Simulation summary

Formula  Space group  Case  Functional  Result
C₂Ge₄Si₃Sn₃  Pmm2, no. 25  +1% biaxial strain in the (100) plane  r2SCAN  density of states within about 0.4 eV of the Fermi energy 0.125 states/eV per atom; strain-induced change in total energy 2.022 meV/atom; average in-plane stress (tensile positive) 1.652 GPa
H₄Li₃Na  Pmmm, no. 47  +1.5% biaxial strain in the (100) plane  PBEsol  electron effective mass m* 0.36 m_0